First-principles data

oxidation of the Si-Si bond of cluster-model SiGe, SiF3-Si(SiH3)2GeH3, by peracetic acid (PAA) in water, microsolvated by 3 additional H2O, c(etchant) = 1 mol/L, oxidation in multiple steps by PBE0-D3(BJ)/SMD//B3LYP-D4 (remark: this method missed its lab check) → ΔGRC relative to isolated reactants (T = 25 °C) 31.5 kJ/mol, first transition-state free energy with respect to infinitely separated reactants (silicon–oxygen bond formation and hydrogen transfer, 25 °C) 34.8 kJ/mol, ΔG of the adduct intermediate with respect to the separate reactants at 25 °C 24.8 kJ/mol, relative Gibbs energy of TS2 at 25 °C (forming Si-O, breaking Si-Si and O-O, transferring H, separated reactants = 0) 35.2 kJ/mol, G(product complex) − G(separated reactants) at 25 °C -463.1 kJ/mol
GeSe2 glass, reaction Ge-Se + HF → Ge-F + H-Se of one molecule with one Ge-Se bond, one representative site, d(Ge–Se) = 2.41 Å, ∠Ge–Se–Ge = 103°, attacked Ge bound to 4 Se, leaving Se to 2 Ge by PBE0-D3(BJ) on r²SCAN+rVV10 geometries (remark: not checked against measurements; a learned potential made the glass; includes a lasting rearrangement of the glass) → energy of the pre-reaction complex relative to the gas-phase molecule and the bare glass -0.20 eV
isolated Sn adatom on Hf(0001) by RPBE (remark: the same calculation in r2SCAN+rVV10 missed its lab check on barriers; the slab's magnetism may be an artefact) → activation energy for adatom hopping along the easiest direction 0.162 eV
OH-functionalized 4H-SiC(0001) with one group per top-layer Si atom, band of the O-H stretch of hydrogen-bonded OH bonded to Si (7 modes per cell) at the reacting site before the step O-H* + Hf(NMe2)4 → O-Hf(NMe2)3* + HNMe2, in-plane cell area of 1.0 nm² by PBEsol (remark: an idealized termination) → intensity-weighted band centre (harmonic) 3462 cm-1